First-principles data

Calculations on orthorhombic MgCd7SeTe7 (#25) with hybrid DFT (HSE06) yield a ΔE_f of -0.67 eV/atom. Calculations on rhombohedral BaAs2O4 (#166) with HSE06+D3 yield a computed min. direct gap of 3.887 eV. Calculations on orthorhombic Ba4SbTe2I (#22) with DFT (PBEsol) (remark: doubtful: it relaxed to a cell whose proportions differ from the given one's by over 8%) yield a ΔE vs. I4/mmm order of 16.53 meV per atom. With MACE-MPA-0 (machine-learned potential), we obtain for Y3ScO6 (R-3) (+3% uniaxial strain along [0001]) a V/N of 14.6 Å³/atom. Calculations on orthorhombic Cs4Au2PBi (#38) with DFT (PBEsol) yield a directionally averaged hole effective mass (harmonic mean) of 0.865 m₀ and a median of the optical transition energies of 2.951 eV. With DFT (r2SCAN), we obtain for monoclinic Cd2HgZnS4 (#6) (biaxially strained by -3% in the (001) plane) a V/N of 23.4 Å³/atom. Calculations on YInCl6 (C2/m) with rev-vdW-DF2 yield a ΔE_f of -1.85 eV/atom. With DFT (r2SCAN), we obtain for trigonal Hf3ZrO2Te2 (#156) (fixed Hf3ZrC2Te2 cell) a mean nearest-neighbour (NN) spacing of 2.479 Å and a mean O-site bond distance (CN = 6) of 2.324 Å.